According to r2SCAN, PrBO3 [Pnma] has an elastic constant C44 of 70.5 GPa, an elastic constant C55 of 70.7 GPa and an elastic constant C66 of 42.8 GPa. According to r2SCAN+U, triclinic Mn5In3O12 [P1, #1] has an elastic constant C45 of -0.2 GPa, an elastic constant C46 of -4.8 GPa and an elastic constant C56 of 1.8 GPa. According to r2SCAN, monoclinic HfZr5C5 [C2/m, #12] has an elastic constant C44 of 135 GPa, an elastic constant C55 of 146 GPa, an elastic constant C66 of 134 GPa, an elastic constant C15 of 0.1 GPa, an elastic constant C25 of -2.1 GPa and an elastic constant C35 of 1.7 GPa. According to r2SCAN, Ba2Pd7Al12 [P-6] has an elastic constant C11 of 134 GPa, an elastic constant C12 of 77.9 GPa, an elastic constant C13 of 76.4 GPa, an elastic constant C33 of 167 GPa and an elastic constant C44 of 37.5 GPa.